| Formula | Symmetry | Method | States at the Fermi level per eV per atom of its element (La 5d) | States at the Fermi level per eV per atom of its element (La 4f) | States at the Fermi level per eV per atom of its element (Fe 3d) | States at the Fermi level per eV per atom of its element (Si 3p) |
|---|---|---|---|---|---|---|
| Fe₅La₂Si₄ | Fmmm, orthorhombic | r²SCAN | 0.41 | 0.030 | 0.31 | 0.12 |